Simulation summary

Within LAK ΔSCF on r²SCAN geometries, a Pt atom (bonded to 1 O at 2.02 Å and 9 Pt at 2.62 to 3.04 Å; bonded to the added O; 2.3 Å into the electrode from the electrode's outer plane) at interstitial O (2.9 Å into the electrode from the electrode's outer plane) in a stack of amorphous HfO<sub>2</sub> sandwiched between two Pt(111) electrodes (remark: atoms' shifts narrowly missed their lab check; one small model of the interface; the stack has a lower, rebuilt form; includes a wider rearrangement of the stack) is found to have a core-level Pt 4f binding-energy shift (relative to the mean line inside the electrode without the defect) of 0.55 eV.